Relaxed structures from a DFT study of the aqueous cleavage of the Si-N bond of Si(NHSiH3)F2-NHSiH3 (a cluster model of silicon nitride) by HF with H3O⁺; 3 further explicit waters, its parts already together

They can include metastable forms and fragments. Learned potentials proposed many of the starting structures.

The reactants' complex (3 F, 18 H, 2 N, 4 O and 3 Si atoms, charge +1, singlet), relaxed in B3LYP-D4 in a continuum of water:
30
pbc="F F F"
F -1.034 -1.687 0.456
Si -0.756 -0.694 -0.755
F -2.16 0.024 -1.021
N -0.231 -1.332 -2.204
Si -0.878 -1.224 -3.832
N 0.244 0.636 -0.088
Si 1.544 1.401 -1.144
F 1.637 -1.987 -0.246
O 1.846 -2.308 2.124
O -1.541 0.922 3.114
O 0.985 0.16 2.574
O -1.544 2.566 0.837
H 0.609 -1.912 -2.116
H -1.804 -0.072 -3.877
H -1.601 -2.463 -4.205
H 0.255 -1.024 -4.764
H 0.663 0.368 0.845
H 2.073 2.508 -0.327
H 2.549 0.368 -1.434
H 0.837 1.873 -2.348
H 1.593 0.793 2.986
H -2.186 0.205 3.016
H 1.24 -2.988 2.459
H 1.496 -1.435 2.454
H 1.728 -2.171 0.764
H -1.675 1.498 2.329
H -1.193 3.454 1.013
H 0.071 0.404 2.886
H -2.346 2.707 0.309
H -0.423 1.411 0.194
